DFT results

When holes self-trapped as a peroxide in the +2 charge state in amorphous indium gallium oxide (In:Ga atomic ratio 1:1) (on atoms no more than a few Å from an O site at the VB top that originally had one Ga–O bond of 1.88 Å and In–O bonds of 2.06 and 2.08 Å) is calculated with HSE06 (relaxed in HSE06) (remark: a learned potential made the glass; not checked against measurements, and a related check on crystals missed; one site in one model), the effective correlation energy U is -0.10 eV.
We ran TASK on Si on C's site near the interface of SiO2 on 4H-SiC(1-100) (0.2 Å into the amorphous SiO2 from interface 1, at a site bonded to 1 O + 3 Si) (remark: one site in one model; the same calculation in HSE06 missed its lab check) and found that its effective correlation energy U (charge 0) is 3.17 eV and its effective correlation energy U (charge -1) is 0.38 eV.
We ran TASK on a Si vacancy near the interface of SiO2 on Si(110) (6.7 Å into the Si from interface 1, at a site bonded to 4 Si) (remark: one site in one model; the same calculation in HSE06 missed its lab check) and found that its effective correlation energy U (charge 0) is 0.72 eV.
When N on O's site in amorphous In-Ga-Zn oxide (In:Ga:Zn = 1:1:2) (at an O site originally bonded to Ga at 1.80 Å, Ga at 1.88 Å, Zn at 1.96 Å) is calculated with HSE06 (relaxed in HSE06) (remark: a learned potential made the glass; not checked against measurements, and a related check on crystals missed; one site in one model), the effective correlation energy U is 0.51 eV.
We ran HISS on amorphous InGaZnO$_4$ (quenching rate = 270 K/ps) with one O atom replaced by N (O site originally coordinated by Ga (1.84 Å), two Zn (2.05 and 2.18 Å) and In (2.14 Å)) (remark: a learned potential made the glass; not checked against measurements, and a related check on crystals missed; a single hole may be bound too weakly; one site in one model) and found that its effective correlation energy U is 0.43 eV.
When interstitial O in amorphous In-Zn-O with an In/Zn atomic ratio of 5/1 (site where the 0 charge state forms a peroxide anion, one O coordinated to three In at 2.19, 2.20 and 2.64 Å, the other to two In at 2.13 and 2.29 Å) is calculated with HSE06 (relaxed in HSE06) (remark: a learned potential made the glass; not checked against measurements, and a related check on crystals missed; one site in one model; includes a lasting rearrangement of the glass), the effective correlation energy U is -0.64 eV.
We ran HSE06 (relaxed in HSE06) on N on O's site in amorphous In-Ga oxide (In:Ga = 1:2) (at an O site originally bonded to Ga at 1.78 Å, In at 2.05 Å, In at 2.12 Å) (remark: a learned potential made the glass; not checked against measurements, and a related check on crystals missed; one site in one model; includes a lasting rearrangement of the glass) and found that its effective correlation energy U is 1.61 eV.
We ran HSE06 (relaxed in HSE06) on interstitial O in amorphous In-Ga-O with an In/Ga atomic ratio of 1/5 (at a site where it rests at charge 0 as a peroxide ion, with O bonded to Ga at 1.96 Å, Ga at 1.98 Å, and O bonded to In at 2.06 Å, In at 2.26 Å) (remark: a learned potential made the glass; not checked against measurements, and a related check on crystals missed; one site in one model) and found that its effective correlation energy U is -0.84 eV.
When a near-interface H_i at the GaN(0001)/pseudomorphic Al$_{0.25}$Ga$_{0.75}$N interface (0.1 Å into the Al0.25Ga0.75N from interface 2, the N face, (000-1), of GaN against Al0.25Ga0.75N, bonded to 1 Ga + 1 N at charge +1, bonded to 1 Al + 2 Ga at charge -1) is calculated with TASK (remark: one site in one model; its depth differs with its charge; the same calculation in HSE06 missed its lab check), the effective correlation energy U (charge 0) is -1.95 eV.
When an O-vacancy defect near the Hf$_{0.5}$Zr$_{0.5}$O$_2$(100) (orthorhombic)/SiO$_2$ (amorphous) interface (distance from interface 2 into o-Hf$_{0.5}$Zr$_{0.5}$O$_2$: 1.8 Å, site bonded to 1 hafnium and 2 zirconium atoms) is calculated with TASK (remark: one site in one model; not converged with the cell's size; the same calculation in HSE06 missed its lab check), the effective correlation energy U (charge +1) is 0.19 eV.
We ran TASK on near-interfacial O_i defect in an a-HfO$_2$/a-InGaZnO$_4$ stack (1.8 Å into the amorphous HfO2 from interface 1, bonded to 3 Hf at charge +2, bonded to 1 Ga + 2 Hf + 1 In at charge -2) (remark: one site in one model; the defect moves or rebonds away from this site; not converged with the cell's size; the same calculation in HSE06 missed its lab check) and found that its effective correlation energy U (charge +1) is -1.17 eV.
We ran HSE06 (relaxed in HSE06) on N on O's site in amorphous Ga2O3 (mean over sites) (remark: a learned potential made the glass; not checked against measurements, and a related check on crystals missed) and found that its effective correlation energy U is 0.06 eV.
When V_N near the Si$_3$N$_4$/Al$_{0.25}$Ga$_{0.75}$N interface on the polar faces of Al$_{0.25}$Ga$_{0.75}$N (depth 5.8 Å in Al$_{0.25}$Ga$_{0.75}$N, interface 2 = N-polar (000-1) Al$_{0.25}$Ga$_{0.75}$N meeting Si$_3$N$_4$, 2 Al + 2 Ga nearest neighbours) is calculated with TASK (remark: one site in one model; the same calculation in HSE06 missed its lab check), the effective correlation energy U (charge +2) is -0.03 eV and the effective correlation energy U (charge +1) is 2.96 eV.
We ran DFT-HSE06 on N on O's site in amorphous In-Zn oxide (In:Zn = 1:1) (at an O site originally bonded to In at 2.08 Å, In at 2.12 Å, In at 2.15 Å) (remark: a learned potential made the glass; not checked against measurements, and a related check on crystals missed; a single hole may be bound too weakly; one site in one model; may include the glass's own relaxation; includes a lasting rearrangement of the glass) and found that its effective correlation energy U is 1.09 eV.
When a-InGaZnO (In:Ga:Zn = 4:1:1) with one O atom replaced by N (at an O site with original In–O bond lengths of 2.04, 2.09 and 2.12 Å) is calculated with DFT-r2SCAN (remark: a learned potential made the glass; not checked against measurements, and a related check on crystals missed; a single hole may be bound too weakly; one site in one model), the effective correlation energy U is 0.44 eV.
When N on O's site in amorphous In-Ga-Zn oxide (In:Ga:Zn = 1:4:1) (at an O site originally bonded to Ga at 1.85 Å, Ga at 1.91 Å, Ga at 2.01 Å) is calculated with HSE06 (relaxed in HSE06) (remark: a learned potential made the glass; not checked against measurements, and a related check on crystals missed; one site in one model), the effective correlation energy U is -0.57 eV.
We ran HISS on an interstitial O$_2$ molecule in a-InGaZnO of composition In:Ga:Zn = 2:1:2 (void-adjacent site where it sits as triplet O$_2$ in charge state 0, one O not bonded to any metal, the other bonded to Zn at 2.32 Å) (remark: a learned potential made the glass; not checked against measurements, and a related check on crystals missed; one site in one model; includes a lasting rearrangement of the glass) and found that its effective correlation energy U is 0.03 eV.
We ran DFT-r2SCAN on amorphous indium gallium oxide (2:1 In:Ga) with one O replaced by N (first shell of the O site before the defect is introduced: Ga at 1.83 Å, In at 2.11 and 2.19 Å) (remark: a learned potential made the glass; not checked against measurements, and a related check on crystals missed; a single hole may be bound too weakly; one site in one model) and found that its effective correlation energy U is 0.73 eV.
We ran HISS on V_O near the a-HfO$_2$/a-InGaZn$_4$O$_7$ interface (0.6 Å from interface 1 in a-InGaZn$_4$O$_7$, coordinated by 1 Ga, 1 Hf and 1 Zn) (remark: one site in one model; a nearby site is lower; a lower state of another sort isn't counted; includes a wider rearrangement of the stack; not converged with the cell's size; a lower structure may be missing; the same calculation in HSE06 missed its lab check) and found that its effective correlation energy U (charge +1) is -1.02 eV.
When interstitial H in the Si$_3$N$_4$/Si(001) interface region (d = 0.5 Å into Si from interface 1, N-bonded (1) for q = +1, Si-bonded (1) for q = -1) is calculated with DFT-HSE06 (remark: one site in one model; the H stays a proton, with its electrons on the stack's own atoms; its depth differs with its charge; this method missed its lab check), the effective correlation energy U (charge 0) is -0.54 eV.
We ran DFT-HSE06 on amorphous gallium zinc oxide (1:5 Ga:Zn) with one O replaced by N (first shell of the O site before the defect is introduced: Ga at 1.80 Å, Zn at 1.89 and 1.98 Å) (remark: a learned potential made the glass; not checked against measurements, and a related check on crystals missed; a single hole may be bound too weakly; one site in one model) and found that its effective correlation energy U is 1.23 eV.
We ran DFT-r2SCAN on V_O near the a-SiO$_2$/a-InGaZnO$_4$ interface (4.3 Å deep in the a-SiO$_2$ layer measured from interface 2, bonded to 2 Si) (remark: one site in one model; includes a wider rearrangement of the stack; not converged with the cell's size; the same calculation in HSE06 missed its lab check) and found that its effective correlation energy U (charge +1) is -3.11 eV.
We ran HISS on near-interfacial O_i defect in a SiO$_2$/Si$_3$N$_4$ stack (1.9 Å inside a-SiO$_2$ from interface 1, Si coordination number 2 (q = +2) and 2 (q = -2)) (remark: one site in one model; includes a wider rearrangement of the stack; the defect moves or rebonds away from this site; not converged with the cell's size; the same calculation in HSE06 missed its lab check) and found that its effective correlation energy U (charge +1) is 0.72 eV and its effective correlation energy U (charge 0) is 2.75 eV.
When amorphous gallium zinc oxide (1:2 Ga:Zn) with one O replaced by N (first shell of the O site before the defect is introduced: Ga at 1.82 Å, Zn at 1.92 and 1.99 Å) is calculated with DFT-HSE06 (remark: a learned potential made the glass; not checked against measurements, and a related check on crystals missed; a single hole may be bound too weakly; one site in one model), the effective correlation energy U is 1.05 eV.
We ran HSE06 (relaxed in HSE06) on interstitial O in a non-crystalline In-Ga-Zn mixed oxide (In:Ga:Zn = 3:1:1 by moles of metal) (at a site where it rests at charge 0 as a peroxide ion, with O bonded to Zn at 2.01 Å, Zn at 2.01 Å, Zn at 2.09 Å, and O bonded to Zn at 1.95 Å, In at 2.42 Å, Zn at 2.46 Å) (remark: a learned potential made the glass; not checked against measurements, and a related check on crystals missed; one site in one model) and found that its effective correlation energy U is -0.80 eV.
We ran DD-PBE0 on self-trapped holes (a peroxide at charge +2) in amorphous In-Zn oxide (In:Zn = 2:1) (on atoms within a few Å of an O site at the top of the valence band, originally bonded to Zn at 1.90 Å, Zn at 2.06 Å, In at 2.19 Å, In at 2.34 Å) (remark: a learned potential made the glass; not checked against measurements, and a related check on crystals missed; a single hole may be bound too weakly; one site in one model) and found that its effective correlation energy U is -1.06 eV.
When N on O's site in amorphous Ga-Zn oxide (Ga:Zn = 5:1) (at an O site originally bonded to Ga at 1.90 Å, Ga at 1.92 Å, Zn at 2.01 Å, Zn at 2.12 Å) is calculated with HSE06 (relaxed in HSE06) (remark: a learned potential made the glass; not checked against measurements, and a related check on crystals missed; one site in one model), the effective correlation energy U is -0.39 eV.
We ran HISS on interstitial H near the interface of SiO2 on Si0.75Ge0.25(001) strained to Si (5.4 Å into the amorphous SiO2 from interface 1, bonded to 1 O at charge +1, bonded to 1 Si at charge -1) (remark: one site in one model; its depth differs with its charge; the same calculation in HSE06 missed its lab check) and found that its effective correlation energy U (charge 0) is -0.43 eV.
When a single O$_2$ molecule in an interstitial position in amorphous 1:5 In-Zn oxide (at a site beside a void where it rests at charge 0 as a triplet O2 molecule, with O bonded to Zn at 2.27 Å, and O bonded to Zn at 2.34 Å, Zn at 2.50 Å) is calculated with DFT-HSE06 (remark: a learned potential made the glass; not checked against measurements, and a related check on crystals missed; one site in one model), the effective correlation energy U is 1.02 eV.
When an O vacancy near the interface in Hf$_{0.5}$Zr$_{0.5}$O$_2$/SiO$_2$/Si(001) (0.9 Å into the amorphous Hf0.5Zr0.5O2 from interface 3, the second interface of SiO2 with Hf0.5Zr0.5O2, at a site bonded to 1 Si + 2 Zr) is calculated with DFT-r2SCAN (remark: one site in one model; the same calculation in HSE06 missed its lab check), the effective correlation energy U (charge 0) is 1.57 eV.